1. SrInNb2O6 in Fm-3m, (331) surface: r2SCAN surface energy γ 1.02 J/m^2
2. Co2NbAl in I4/mmm, (100) surface: r2SCAN surface energy γ 2.48 J/m^2
3. V3Mn5Si16 in C2/m, (132) slab: r2SCAN surface energy γ 1.86 J/m^2
4. CdZnSn2N4 in I-4, (102) slab: r2SCAN+rVV10 surface energy γ 1.83 J/m^2
5. PbGeS4 in P21/c, (021) slab: r2SCAN (remark: perhaps lowered by a distortion) surface energy γ 0.16 J/m^2
6. KGd2H2Se2 in P63/mmc, (10-10) slab: r2SCAN surface energy γ 0.56 J/m^2
7. Hf2HgSnB3 in P-3m1, (0001) slab: r2SCAN surface energy γ 0.03 J/m^2
8. Zn2PtO4 in Cm, (11-1) slab: r2SCAN (remark: may be polar) surface energy γ 1.54 J/m^2
9. SnGeTeSe in P63mc, (10-10) surface: r2SCAN surface energy γ 0.30 J/m^2
10. Lu5Si3C in P63/mcm, (10-11) slab: r2SCAN surface energy γ 1.36 J/m^2
11. Ti3BO in Pmn21, (031) slab: r2SCAN surface energy γ 2.38 J/m^2
12. Cs3K3Ge4O in P63mc, (11-21) slab: r2SCAN (remark: may be polar) surface energy γ 0.29 J/m^2
13. OsPd8Au3Sn12 in P2/m, (021) slab: r2SCAN surface energy γ 0.96 J/m^2
14. Pt3AuSi in P4/nmm, (001) slab: r2SCAN surface energy γ 1.35 J/m^2
15. Cu3Hf2Ta2O12 in Pn-3, (201) slab: r2SCAN+U (remark: may be polar) surface energy γ 1.60 J/m^2
16. Cs2Ni5Al2V2O14 in P-1, (001) slab: r2SCAN+U+rVV10 surface energy γ 0.17 J/m^2